Computed values

Calculations on a neutral Co vacancy in YCoSb2 (space group P4/nmm) (32-atom cell) with HSE03 yield an electronic density of states near the Fermi level (within about 0.4 eV) of 0.338 states/eV per atom, a spin polarisation in the vicinity of the Fermi level of -22.07 %, a total spin moment ms of the cell of 11.91 μB and a maximum atom-resolved spin moment of 1.764 μB.
Calculations on Ca3Rh8In (space group R3m, No. 160) with optB88-vdW yield an electronic density of states near the Fermi level (within about 0.4 eV) of 1.037 states/eV per atom.
Calculations on RuBr3 (space group P63/mcm, No. 193) with r2SCAN+rVV10 yield an electronic density of states near the Fermi level (within about 0.4 eV) of 0.698 states/eV per atom.
Calculations on Yb3Pd4 (space group R-3, No. 148) with r²SCAN (remark: doubtful) yield an electronic density of states near the Fermi level (within about 0.4 eV) of 6.902 states/eV per atom.
With GGA-PBEsol, we obtain for a lead dopant on a tin site (Pb_Sn) (next to 3 Ge and 1 Sn) in Sn5SiGe6 (space group P1, No. 1) (1 out of 10) an electronic density of states near the Fermi level (within about 0.4 eV) of 0.126 states/eV per atom.
With BEEF-vdW, we obtain for Ba substituting for Ca in CaMgNi2In4 (space group Amm2) (1 in 4) an electronic density of states near the Fermi level (within about 0.4 eV) of 0.428 states/eV per atom.
With PBEsol+D3, we obtain for Na3Pb2Cl8 (space group P-1, No. 2) an electronic density of states near the Fermi level (within about 0.4 eV) of 0.322 states/eV per atom.
Calculations on Co2NbGe2 (space group I4/mmm, No. 139) with HSE yield an electronic density of states near the Fermi level (within about 0.4 eV) of 0.365 states/eV per atom, a Hill-averaged shear modulus GH of 86.96 GPa, a modulus of elasticity (Hill average) of 228.4 GPa, a ν_VRH of 0.313, an isotropic aggregate VP of 6.042 km s⁻¹ and a polycrystalline transverse sound velocity of 3.151 km s⁻¹.
Calculations on Y3Pd2Zn (space group P4/mmm) with r2SCAN+rVV10 yield an electronic density of states near the Fermi level (within about 0.4 eV) of 0.635 states/eV per atom.
With GGA-PBEsol, we obtain for MgPd4In3 (space group I4/mmm, No. 139) an electronic density of states near the Fermi level (within about 0.4 eV) of 0.347 states/eV per atom.
With GGA-PBEsol, we obtain for Zn substituting for Au (site 2 of 2) in SrAuAs (space group P-6m2) (1 in 12) an electronic density of states near the Fermi level (within about 0.4 eV) of 0.224 states/eV per atom.
With rev-vdW-DF2, we obtain for Ta2Se (space group P4/nmm, No. 129) an electronic density of states near the Fermi level (within about 0.4 eV) of 0.601 states/eV per atom.
Calculations on Sc substituting for Ti (site 1 of 3) in Ti3Ta4NbC4 (space group P3m1) (8.33% Sc) with GGA-PBEsol yield an electronic density of states near the Fermi level (within about 0.4 eV) of 0.683 states/eV per atom.
Calculations on a neutral Ta vacancy (site 2 of 2) in Ta3NbCo12 (space group Cmmm) (32-atom cell) with DFT-LDA yield an electronic density of states near the Fermi level (within about 0.4 eV) of 1.367 states/eV per atom, a spin polarisation in the vicinity of the Fermi level of -13.39 %, a total spin moment ms of the cell of 6.243 μB and a maximum atom-resolved spin moment of 0.426 μB.
Calculations on Mo4GaSe8 (space group I-4m2, No. 119) with GGA-PBEsol (remark: doubtful: the cell's symmetry or starting geometry may have kept it from a lower structure) yield an electronic density of states near the Fermi level (within about 0.4 eV) of 0.550 states/eV per atom and a spin polarisation in the vicinity of the Fermi level of -8.48 %.
Calculations on V2Sn3Se10 (space group C2/m) with DFT-LDA yield an electronic density of states near the Fermi level (within about 0.4 eV) of 0.590 states/eV per atom, a spin polarisation in the vicinity of the Fermi level of 44.10 % and a maximum atom-resolved spin moment of 0.883 μB.
With DFT-LDA, we obtain for Pd2Si (space group P31m, No. 157) an electronic density of states near the Fermi level (within about 0.4 eV) of 0.214 states/eV per atom.
With r²SCAN, we obtain for a neutral Sc vacancy (13-fold site) in Sc3Ge2 (space group R-3) (30-atom cell) an electronic density of states near the Fermi level (within about 0.4 eV) of 0.546 states/eV per atom.
With r²SCAN, we obtain for Mn4CrO8 (space group C2/m, No. 12) (remark: not the ground state) an electronic density of states near the Fermi level (within about 0.4 eV) of 0.185 states/eV per atom, a spin polarisation in the vicinity of the Fermi level of 13.20 % and a maximum atom-resolved spin moment of 4.243 μB.
With HSE, we obtain for Pd3Ni3Ge2Si (space group P31m, No. 157) an electronic density of states near the Fermi level (within about 0.4 eV) of 0.204 states/eV per atom.
Calculations on a mercury dopant on an indium site (Hg_In) in Ni3AuInBi (space group P3m1, No. 156) (1 out of 6) with r²SCAN yield an electronic density of states near the Fermi level (within about 0.4 eV) of 0.566 states/eV per atom.
Calculations on a neutral Ag-on-Cu antisite (next to 2 Ag, 6 Cu and 4 Pd) in Pd2AgCu5 (space group I4/mmm) (32-atom cell) with AM05 yield an electronic density of states near the Fermi level (within about 0.4 eV) of 0.331 states/eV per atom.
With HSE, we obtain for a chlorine dopant on a sulfur site (Cl_S) (site 4 of 8) in Ta2NbWS8 (space group P3m1, No. 156) (1 out of 32) (remark: doubtful: the cells may differ in a second way, such as a distortion that only some of them made, so their differences needn't come from the stated change) an electronic density of states near the Fermi level (within about 0.4 eV) of 0.342 states/eV per atom.
Calculations on neutral antisite rhodium on the hafnium sublattice (Rh_Hf) in Hf3Rh2Al3 (space group P-62m, No. 189) (24-atom supercell) with HISS yield an electronic density of states near the Fermi level (within about 0.4 eV) of 0.378 states/eV per atom.